compound, system, theory, sum of Hirshfeld charges on the atoms of the first reactant [e], α minus β electron population on the first reactant's atoms
reactant complex of the gas-phase oxidative addition Ru(cymene) + HBr → RuH(cymene)Br, triplet; cymene: p-cymene, ωB97X-D3(BJ), -0.13, 1.91